Within r²SCAN+rVV10, the Sc₂Te₃ (1 0 2̄) surface in P2₁/m, #11 (terminated by Te over ScTe) is found to have a direction-averaged surface stress (tensile positive) of 0.4 N/m.
Within r²SCAN+rVV10, the Sc₅Se₈ (3 1 2̄) surface in C2/m, #12 (terminated by Se over Se and Sc) is found to have a Se surface-atom displacement along the outward normal, referenced to the slab center of 0.15 Å.